{"compound": "[Hf(SO4)(H2O)7]²⁺ complex in water", "system": "square antiprismatic, singlet, ligand bound by 1 sulfuryl O; ligand, in any protonation state: sulfate", "method": "B3LYP-D4/C-PCM with 12 explicit outer waters", "mean bond length from Hf to the ligand's sulfuryl O [Å]": 2.131, "mean bond length ⟨Hf–O_w⟩ [Å]": 2.235, "no. of H-bonds donated to outer H₂O": 11, "number of H-bonds accepted from outer-shell waters": 3}
{"compound": "Si–H bond-breaking reaction of SiH(GeH3)F–H, a cluster model for SiGe, with HF2⁻(aq)", "system": "3 additional explicit H₂O, etchant at 1 mol L⁻¹, associative reaction path", "method": "r²SCAN-D4/SMD//B3LYP-D4", "remark": "this method missed its lab check; the change with temperature is unreliable", "lg(k/s⁻¹) per bond from Eyring theory at 80 °C and c(etchant) = 1 mol/L": 5.2}
{"compound": "Rh", "space_group": "Fm-3m", "system": "interstitial S, most stable site, S next to 6 Rh, S taken from S2 gas", "method": "r²SCAN+rVV10 on rescaled r²SCAN geometries", "remark": "not checked against measurements", "solution energy without ZPE correction [eV]": 1.23, "solution energy including r2SCAN zero-point energy [eV]": 1.30}
{"compound": "the gas-phase dissociative electron attachment e⁻ + BMe2Cl → BMe2 + Cl⁻", "method": "r²SCAN-D4//ωB97X-D3(BJ)", "remark": "not checked against measurements", "thermodynamic threshold (T = 0 K) [eV]": 1.65}
{"compound": "the (11-23)[1-100] symmetric tilt grain boundary in hcp Ti", "method": "PBEsol + Landauer transport", "remark": "the same calculation in r2SCAN missed its lab check; may depend on the cell's size; its magnetic state is unsure", "RA_↑ [fΩ m²]": 8.96, "spin-down RA product [fΩ m²]": 8.95}
{"compound": "amorphous Hf2Si2O5N2", "system": "reaction Si-N + NH3 → Si-NH2 + H-N of one molecule with one Si-N bond, at one 1.7 Å bond picked as typical, with the attacked Si bonded to 2 O and 2 N, and the leaving N to 3 Si at angles of 122° and 123° to the bond", "method": "PBE0-D3(BJ) on r²SCAN+rVV10 geometries", "remark": "a learned potential made the glass", "computed band gap at Γ of the host cell before the molecule is added [eV]": 4.85, "computed band gap E_g of the simulation cell (Γ point, pre-reactive complex) [eV]": 4.86}
{"compound": "Σ17 (530)[001] symmetric tilt grain boundary in bcc Nb", "method": "LAK + Landauer transport", "remark": "the same calculation in r2SCAN missed its lab check", "RA product [fΩ m²]": 0.569, "R̄ [%]": 51.5, "specific Landauer conductance (per unit area) [×10¹⁵ S/m²]": 0.9044}
{"compound": "dissociative electron ionisation of isolated RhBr(CO) (products: RhBr, CO⁺, 2 e⁻)", "method": "r²SCAN-D4//ωB97X-D3(BJ)", "remark": "not checked against measurements", "thermodynamic threshold (T = 0 K) [eV]": 16.12}
{"compound": "H2O/t-WSi2(112) (Si-terminated)", "method": "RPBE//rev-vdW-DF2", "remark": "the same calculation in rev-vdW-DF2 missed its lab check", "adsorption energy, with more negative values meaning stronger binding [eV]": -0.13}
{"compound": "•Si≡C_3 centre near the polar-face 4H-SiC/SiO2 interface", "system": "0.8 Å into the 4H-SiC from interface 1, the Si face, (0001), of 4H-SiC against SiO2, total charge 0, reaction: Si-H + H2O → Si-OH + H2", "method": "RPBE + transition-state theory with a kT/h prefactor", "remark": "one path at one site in one model; not checked against measurements", "decadic logarithm of the forward rate constant in 1/s, corrected for zero-point energy, at 125 °C": -8.9, "decadic logarithm of the forward rate constant in 1/s, corrected for zero-point energy, at 400 °C": 0.2, "log10 k_r (s⁻¹, ZPE-corrected, T = 125 °C)": -11.2, "log10 k_r (s⁻¹, ZPE-corrected, T = 400 °C)": -1.1}
{"compound": "amorphous InGaZnO4 (cooled at 270 K/ps)", "system": "O atom (bonded to 1 In, 2 Ga and 1 Zn at 1.94 to 2.26 Å), defect-free, quenched sample 4", "method": "HSE06 on r²SCAN geometries", "remark": "such values missed their lab check; a learned potential made the glass", "¹⁷O quadrupolar coupling constant C_Q [MHz]": -2.22}
{"compound": "[Zn(C2H3N3)(H2O)5]²⁺ complex in water", "system": "octahedral, singlet, ligand bound by 1 ring N, protonated at ring N; ligand, in any protonation state: 1,2,3-triazole", "method": "B3LYP-D4/C-PCM with no outer waters", "d(O–H) of the most positively charged hydrogen [Å]": 0.971, "vibrational zero-point energy [kJ/mol]": 483.1, "number of atoms directly bonded to the zinc atom": 6}
{"compound": "bare (100) face of TiN", "system": "surface Ti atom (bonded to 5 N, and to O of the adsorbate; 0.1 Å below the adsorbate-free surface's top heavy atom; one of 2 alike) beside reacted hexafluoroacetylacetone (enol) (split into C5H2F5O2 (on Ti) and F (on Ti)), θ = 0.86 nm⁻²", "method": "RPBE ΔSCF on r²SCAN+rVV10 geometries", "remark": "its lab check passed, but had no case like this; other products may be lower", "Ti 2p3/2 binding energy shift relative to the substrate peak [eV]": 0.14}
{"compound": "chain-C6(ad) → 2 CCC(ad) on molybdenum (321)", "system": "chain-C6: a chain of bare carbon atoms", "method": "harmonic transition-state theory on rev-vdW-DF2", "remark": "this method missed its lab check on barriers", "log10(k_1/s⁻¹), forward step, T = 200 °C": 3.9, "log10(k_1/s⁻¹), forward step, T = 300 °C": 5.5, "log10(k_1/s⁻¹), forward step, T = 400 °C": 6.7, "common logarithm of the rate constant of the back reaction in s⁻¹ per site, at 300 °C and unit coverages": 1.6}
{"compound": "NH2 adsorbed on Ru(0001) precovered with 0.6 cymene per nm²", "system": "1.59 nm² cell, cymene: p-cymene", "method": "rev-vdW-DF2", "net Bader charge of the adsorbate [e]": -0.34, "adsorbate-induced work function change [eV]": -0.21, "ω_max of the adsorbate (harmonic) [cm-1]": 3405}
{"compound": "H⁺ dissociation from aqueous [NbOF2(OH)2(H2O)]⁻ to form [NbOF2(OH)3]²⁻", "method": "PBE0-D3(BJ)/SMD//B3LYP-D4 with no outer waters and a literature proton hydration energy", "remark": "the same calculation in ωB97M-V/SMD missed its lab check; the method's mean absolute error on like measurements is 4.1 log units", "acid dissociation constant (pKa) at 25 °C": 13.8}
{"compound": "NbIr3", "space_group": "Pm-3m, #221", "system": "crystal structure from r2SCAN", "method": "GGA-PBEsol", "ρλ at constant λ [×10⁻¹⁶ Ω m²]": 12.1}
{"compound": "gaseous AlMe(NH2)2", "system": "name: diamido(methyl)aluminium", "method": "r²SCAN-D4//ωB97X-D3(BJ)", "remark": "this method's mean absolute error is over its lab check's limit", "VIE [eV]": 8.66}
{"compound": "amorphous InZnO_x (In/Zn = 1/5)", "system": "O atom (bonded to 4 Zn at 1.94 to 2.36 Å), melt-quench model no. 1, without defects", "method": "HSE06 on r²SCAN geometries", "remark": "such values missed their lab check; a learned potential made the glass", "¹⁷O quadrupolar coupling constant C_Q [MHz]": -2.47}
{"compound": "gaseous WFCl3", "system": "name: trichlorofluorotungsten", "method": "ωB97M-V//ωB97X-D3(BJ)", "E(cation//cation) − E(cation//neutral) [eV]": -0.36, "ΔE_relax (anion, neutral geometry → anion geometry) [eV]": -1.12}
{"compound": "Zr2Ni12P7", "space_group": "P-6, #174", "system": "crystal structure from r2SCAN", "method": "PBEsol + Boltzmann transport with a constant relaxation time", "remark": "the same calculation in r2SCAN missed its lab check on Hall coefficients for a constant mean free path; the mean Hall coefficient's sign depends on the scattering that is assumed; so anisotropic that a polycrystal's value can lie far from the mean", "ordinary R_H at 295 K (H ∥ a, low-field limit, negative if electron-like) [×10⁻¹⁰ m³/C]": 6.30, "weak-field ordinary Hall constant at 295 K for a c-axis field (positive if hole-like) [×10⁻¹⁰ m³/C]": 1.46, "directionally averaged low-field Hall coefficient R_0 at T = 295 K [×10⁻¹⁰ m³/C]": 4.69}
{"compound": "SiOCN glass (H atomic fraction 11%, model stoichiometry Si40O40N18C10H14)", "system": "reaction Si-N + NH3 → Si-NH2 + H-N of one molecule with one Si-N bond, for one 1.8 Å Si–N bond chosen for a low-energy transition state, attacked Si bonded to 1 O, 2 N and 1 C, leaving N bonded to 3 Si at 111° and 131° to that bond", "method": "r²SCAN on r²SCAN+rVV10 geometries", "remark": "the same calculation in r2SCAN+rVV10 missed its lab check on reaction energies; the glass is a bond-switching model", "energy of reaction from the separated gas molecule and glass, negative when energetically favored [eV]": -0.39}
{"compound": "a-MgSiO3", "system": "reaction Si-O + HF → Si-F + H-O of one molecule with one Si-O bond, at one 1.64 Å bond picked for a low transition state, with the attacked Si bonded to 4 O, and the leaving O to 1 Si and 2 Mg at angles of 125° and 141° to the bond, in the product", "method": "r²SCAN+rVV10", "remark": "a learned potential made the glass; other bonds change too; the molecule splits at another bond first", "Si···O separation of the attacked centre and the leaving atom [Å]": 3.84, "Si···F separation of the attacked centre and the guest molecule's F [Å]": 1.67, "r(F_mol···H_transferred) [Å]": 3.50, "d(O_leaving–H_transferred) [Å]": 0.97}
{"compound": "an isolated pair of neutral V atoms", "system": "lowest electronic state found, classical scattering by the repulsive part of the potential, by centre-of-mass energy", "method": "scalar-relativistic r²SCAN", "remark": "not checked against measurements", "diffusion cross-section Q⁽¹⁾ at E = 100 eV [Å²]": 2.81, "diffusion cross-section Q⁽¹⁾ at E = 300 eV [Å²]": 1.77, "diffusion cross-section Q⁽¹⁾ at E = 1000 eV [Å²]": 0.979, "diffusion cross-section Q⁽¹⁾ at E = 3000 eV [Å²]": 0.478}